Computed values

At the PET-MAD-S 1.6+D3(BJ) (machine-learned potential) level, ordered Ga0.5Al0.5Sb in P21/m shows a formation energy of -0.09 eV per atom.
According to PBEsol, NbIrCo in P63/mmc (+3.6% uniaxial strain along [11-20]) (remark: without LO-TO splitting) has a highest-frequency Γ mode without LO–TO splitting of 255 1/cm.
At the r2SCAN level, Zr3P4 in I-43d shows a theoretical band gap of 0.00 eV.
According to PBEsol, NaLuRuH6 in F-43m (+4.5% shear deformation between [110] and [001]) has an energy difference ΔE with respect to the unstrained lattice of 2.901 meV/atom and a shear stress τ of 2.323 GPa.
At the r2SCAN level, VGeP in P4/nmm (at the lattice parameters of TaGeP) (remark: without LO-TO splitting) shows a highest-frequency Γ mode without LO–TO splitting of 340 1/cm.
According to r²SCAN+rVV10+SOC, Cu2InAlSeS3 in P1 has a mean atomic volume of 20.3 Å³ per atom.
According to PBEsol, Cd2SnO4 in C2/m has an electron effective mass of 0.22 m_e. Experimentally, Cd2SnO4 (phase not stated) has an electron mass of 0.36 m_e (film, 7e+20 carriers per cm³, 298 K, degenerate n-type, sputtered, from real permittivity, optical Drude analysis).
At the HSE06 level, RbNaH2I4 in I222 shows a theoretical band gap of 4.58 eV.
At the GFN1-xTB (tight binding) level, NiAs-type aluminum phosphide (under 4 GPa) (remark: without LO-TO splitting) shows a highest-frequency Γ mode without LO–TO splitting of 288 1/cm.
At the PBEsol level, CdGa4As4Te in R3m shows a min. optical phonon freq. at Γ (imag. as negative) of 25.00 1/cm.
At the HSE06 level, Sn5GeSi3C3 in Cm (biaxial ε∥ = +1%, (010) plane) shows a theoretical band gap of 0.00 eV.
According to PBE0, iron dioxide (FeO2) in P42nm has a magnetic moment per atom of 0.00 μB/atom.